| compound | space group | method | result |
|---|---|---|---|
| SnSr2Te3Se | Ama2 | MACE-MPA-0 (machine-learned potential) | G_VRH 11.87 GPa; Young's modulus E in the Hill approximation 30.45 GPa; Voigt-Reuss-Hill Poisson ratio ν_VRH 0.283; polycrystalline P-wave velocity 2.823 km/s; vt (polycrystal) 1.553 km/s; Debye temperature derived from elastic moduli 155.4 K |
| In2RbCsCl6 | Cm | PBEsol | G_VRH 3.82 GPa; Young's modulus E in the Hill approximation 9.77 GPa; Voigt-Reuss-Hill Poisson ratio ν_VRH 0.279; polycrystalline P-wave velocity 2.032 km/s; vt (polycrystal) 1.125 km/s |
| Pb4SSe3 | Pmmm | PBEsol | G_VRH 30.26 GPa; Young's modulus E in the Hill approximation 76.77 GPa; Voigt-Reuss-Hill Poisson ratio ν_VRH 0.268; polycrystalline P-wave velocity 3.411 km/s; vt (polycrystal) 1.919 km/s; Debye temperature derived from elastic moduli 210.0 K |
| Ag8TiZrSc2 | I4/mmm | PET-OMat-S (machine-learned potential) | G_VRH 33.55 GPa; Young's modulus E in the Hill approximation 90.15 GPa; ω_max(Γ) of the simulation cell 224.0 cm-1; excess enthalpy over a mechanical mixture of P4/mmm ScTiAg4 and P4/mmm ScZrAg4 1.591 meV atom⁻¹; Voigt-Reuss-Hill Poisson ratio ν_VRH 0.344; polycrystalline P-wave velocity 4.164 km/s |
| Bi2CdCaCs2 | P-4m2 | PBEsol | G_VRH 9.15 GPa; Young's modulus E in the Hill approximation 23.44 GPa; single-crystal elastic constant C11 37.11 GPa; single-crystal elastic constant C12 8.43 GPa; single-crystal elastic constant C13 11.35 GPa |
| BiAgLiAsO6 | R3 | SevenNet-0 (machine-learned potential) | G_VRH 12.63 GPa; Young's modulus E in the Hill approximation 34.34 GPa; ω_max(Γ) of the simulation cell 589.2 cm-1; Voigt-Reuss-Hill Poisson ratio ν_VRH 0.359 |
| CdCaNaSb | F-43m | PBEsol | G_VRH 22.03 GPa; Young's modulus E in the Hill approximation 54.32 GPa; single-crystal elastic constant C11 61.28 GPa; single-crystal elastic constant C12 20.19 GPa; single-crystal elastic constant C44 23.08 GPa |
| ZnCuIr2 | C2/m | PET-OMat-S (machine-learned potential) | G_VRH 70.80 GPa; Young's modulus E in the Hill approximation 190.7 GPa; Voigt-Reuss-Hill Poisson ratio ν_VRH 0.347; polycrystalline P-wave velocity 4.434 km/s; vt (polycrystal) 2.147 km/s; Debye temperature derived from elastic moduli 298.9 K |
| InGeS | R-3m | rVV10 | G_VRH 19.74 GPa; Young's modulus E in the Hill approximation 50.37 GPa; single-crystal elastic constant C11 83.03 GPa; single-crystal elastic constant C12 26.87 GPa; single-crystal elastic constant C13 19.28 GPa; single-crystal elastic constant C33 51.06 GPa |
| SnHgCdGeAs4 | I-4 | PET-MAD-S 1.6 (machine-learned potential) | G_VRH 25.92 GPa; Young's modulus E in the Hill approximation 67.77 GPa; ω_max(Γ) of the simulation cell 254.2 cm-1; excess enthalpy over a mechanical mixture of I-42m Cd2SnGeAs4 and I-42m Hg2SnGeAs4 -0.623 meV atom⁻¹; Voigt-Reuss-Hill Poisson ratio ν_VRH 0.307; polycrystalline P-wave velocity 3.875 km/s |
| InCd2LiTe3Se | Cm | PET-MAD-S 1.6+D3(BJ) (machine-learned potential) | G_VRH 13.39 GPa; Young's modulus E in the Hill approximation 35.61 GPa; ω_max(Γ) of the simulation cell 354.2 cm-1; excess enthalpy over a mechanical mixture of I-42m LiCd2InTe4 and I-42m LiCd2InSe4 6.458 meV atom⁻¹; Voigt-Reuss-Hill Poisson ratio ν_VRH 0.330; polycrystalline P-wave velocity 3.151 km/s |
| AlGaNP | R3m | LDA | G_VRH 54.27 GPa; Young's modulus E in the Hill approximation 140.3 GPa; single-crystal elastic constant C11 176.7 GPa; single-crystal elastic constant C12 74.43 GPa; single-crystal elastic constant C13 63.92 GPa; single-crystal elastic constant C33 267.0 GPa |
| BaSiF6 | Fm-3m | LDA | G_VRH 18.66 GPa; Young's modulus E in the Hill approximation 50.44 GPa; single-crystal elastic constant C11 144.1 GPa; single-crystal elastic constant C12 12.71 GPa; single-crystal elastic constant C44 5.06 GPa |
| Li2Ni3Ti | P4/mmm | PBEsol | G_VRH 46.60 GPa; Young's modulus E in the Hill approximation 122.0 GPa; single-crystal elastic constant C11 146.6 GPa; single-crystal elastic constant C12 112.0 GPa; single-crystal elastic constant C13 68.32 GPa; single-crystal elastic constant C33 168.1 GPa |
| Ca3Al2Se6 | R3 | PBEsol | G_VRH 10.85 GPa; Young's modulus E in the Hill approximation 28.19 GPa; single-crystal elastic constant C11 34.55 GPa; single-crystal elastic constant C12 17.34 GPa; single-crystal elastic constant C13 14.14 GPa; single-crystal elastic constant C33 53.02 GPa |
| Ti3V3C2N4 | P3m1 | MACE-MPA-0 (machine-learned potential) | G_VRH 153.6 GPa; Young's modulus E in the Hill approximation 389.2 GPa; single-crystal elastic constant C11 477.3 GPa; single-crystal elastic constant C12 169.4 GPa; single-crystal elastic constant C13 191.5 GPa; single-crystal elastic constant C33 446.1 GPa |